Simulation summary

DFT (PBEsol) predicts that ScIn2AlO6 (R3) (+2.4% biaxial strain in the (0001) plane) has a unit-cell edge length a of 5.402 Å, a lattice parameter c of 13.76 Å, a crystallographic density D_x of 5.694 g/cm3, an average nearest-neighbour interatomic distance of 2.014 Å, a minimum first-shell coordination distance d_min of In of 2.123 Å and a longest In–neighbour distance in the first coordination sphere of 2.297 Å.